DFT results

hexagonal Cu1 Sb1 Zr1 (P6₃/mmc) was studied in r²SCAN, for the best-conducting or the mean polarisation, where its energy ħω_pl of the lowest plasma resonance (highest-conductivity or mean polarisation) equals 16.38 eV. wollastonite-1A (calcium metasilicate) was studied in r²SCAN, where its electronic dielectric constant equals 2.71, its lowest optical phonon frequency equals 81 cm⁻¹, its highest zone-centre vibrational frequency including the LO shift equals 1135 cm⁻¹ and its reciprocal effective permittivity for polarons (1/ε∞ − 1/ε0) equals 0.227. Within PBEsol, for the best-conducting or the mean polarisation, MgIn2 (I4/mmm) (wavelength: 633, thickness: 10) is found to have an energy ħω_pl of the lowest plasma resonance (highest-conductivity or mean polarisation) of 10.99 eV. Within r²SCAN+rVV10, from the optical spectrum, trigonal Cl1 Si1 Y1 (P3̄m1) is found to have an ω_p,intra of 4.02 eV.